## alpha-gallium nitride, vacancy–silicon complex (Vac_Ga–Si_Ga), charge +1, spin 3/2, about C1 symmetry, nucleus: Ga with 4 N at 1.92 to 1.98 Å, 4.75 Å from the atom with the most spin
r²SCAN on HSE06 geometries results
remark: a state with opposed spins is lower; the ground state is unsure
CQ(⁶⁹Ga): -15.2 MHz
Voronoi atomic spin population ρ: -0.008 electrons